Computed values

* GaAlAs<sub>2</sub> (gallium aluminum arsenide) (space group P3m1), ε<sub>biax</sub> = +1% in the (0001) plane: PBEsol on HSE06 bands + SOC (remark: doubtful) p-type carrier mobility at room temperature, perpendicular to the plane of applied strain 178.2 cm2/V·s
* 3R-MoSe<sub>2</sub>, ε<sub>biax</sub> = -1.2% in the (0001) plane: PBEsol on HSE06 bands + SOC (remark: doubtful: the differences between the cells may be largely numerical noise or rounding) p-type carrier mobility at room temperature, perpendicular to the plane of applied strain 104.6 cm2/V·s